DFT results

LDA on r²SCAN+rVV10 geometries predicts that a free-standing (001) slab of polar orthorhombic (Pca21) Hf$_{0.5}$Zr$_{0.5}$O$_2$ with 6 cation layers (polar axis c, Hf and Zr in alternate planes, with 1 H2O taken up on each face and 1 × (H⁺ taken off on the positive face and H⁺ added on the negative face) per 26 Å² cell) (remark: not checked against measurements; rough, as the bare film leaves this phase) has an energy change from the bare film (per cell, taking up H2O, negative if favorable) of -3.622 eV. HSE06 predicts that a complex of substitutional aluminum and substitutional nitrogen in Ge (net spin 0 μB at charge 0 and 1 μB at charge -1) (remark: one charge is never the lowest (negative U); such energies were too low in their lab check) has a vertical photoionization energy (electron release from charge -1) of 0.76 eV. PBEsol on HSE06 geometries gives a complex of silicon-site magnesium and antisite silicon on the carbon sublattice in 4H-SiC (4H polytype, charge +1, spin 1/2, on the hexagonal site of Si and the quasi-cubic site of C, about Cs symmetry, nucleus: Si with 3 C at 1.86 to 1.89 Å and 1 Si at 2.47 Å, 2.47 Å from the atom with the most spin, mean of 2 alike) (remark: this charge is never the stable one; the isotropic part lacks core polarization) an isotropic ²⁹Si hyperfine coupling a of -92.2 MHz and an axial ²⁹Si hyperfine coupling b (A∥ = a + 2b) of -19.7 MHz. PBEsol on r²SCAN geometries gives vacancy-assisted cobalt migration in TiSi$_2$ (Fddd) (starting from Co on Si's site and a vacancy of Si, whose lowest pair has Co moved to Ti's site, axes a < b < c) (remark: not checked against measurements; an upper bound; activation energies built on it missed their lab check) a migration barrier (along [1-10]) of 1.20 eV, a upper bound on the migration barrier (in all three dimensions) of 1.31 eV and a top of the highest hop in which the guest moves (above the lowest guest-vacancy pair) of 1.00 eV. BEEF-vdW on rev-vdW-DF2 geometries gives an ordered monolayer of the phosphonic acid C7H9O3P (R-PO(OH)2 → RPO3H* + ½ H2, R = benzyl) on bare TiN(100) surface (remark: not checked against measurements; a small difference, which magnifies errors) a reaction energy per added molecule (on going from 3.20 to 3.74 per nm², negative if favourable) of -2.6 eV and a reaction energy per added molecule (on going from 3.74 to 4.48 per nm², negative if favourable) of -1.8 eV. HSE06 on r²SCAN geometries predicts that I-doped In$_2$O$_3$ (Ia-3, 9.5×10²⁰ cm⁻³, 2.08% of O sites substituted) (periodic array of neutral dopants, at the undoped r2SCAN lattice, no spin-orbit coupling) (remark: not checked against measurements) has a shift on doping of the lowest level into which the valence band edge splits of -0.086 eV, a spectral weight of the lowest level into which the valence band edge splits of 34 %, a shift on doping of the second-lowest level into which the valence band edge splits of -0.011 eV and a spectral weight of the second-lowest level into which the valence band edge splits of 49 %. r²SCAN molecular dynamics gives the recoil ejection of H from the surface of Si(110):H (one H per top Si atom) plus 1.6 nm⁻² of extra H (kick along the outward normal to the H atom, which has 1 H-Si bond to the surface and is outermost, 1.25 nm² cell at 0 K, one trajectory after a recoil of 3.901 eV) a force pulling the H back (at 2.07 fs) of 2.85 eV/Å, a force pulling the H back (at 4.69 fs) of 2.49 eV/Å, a force pulling the H back (at 8.47 fs) of 0.94 eV/Å and a force pulling the H back (at 13.69 fs) of 0.42 eV/Å. r²SCAN with semicore states predicts that an O atom (bonded to 2 Ga and 1 Zn at 1.80 to 1.94 Å) in amorphous gallium-zinc oxide (1:1 Ga:Zn) (defect-free, quenched sample 8) (remark: such values missed their lab check; a learned potential made the glass) has a quadrupole coupling C_Q of ¹⁷O of 5.24 MHz.